Within HSE06+D3, B4TeSe3S4 (P1) (remark: doubtful: the cell and its end members may not have kept one structure) is found to have an energy relative to the composition-weighted average of BSeS and BTeS in their P-1 forms of 1.650 meV per atom.
ordered BTe0.75Se0.25S (P1, No. 1) was studied in PET-MAD-S 1.6+D3(BJ) (machine-learned potential) (remark: doubtful: the cell and its end members may not have kept one structure), where its energy relative to the composition-weighted average of BSeS and BTeS in their P-1 forms equals 1.408 meV per atom.
Within rVV10, B2TeSeS2 (P-1) (remark: doubtful: the cell and its end members may not have kept one structure) is found to have an energy relative to the composition-weighted average of BSeS and BTeS in their P-1 forms of 2.360 meV per atom.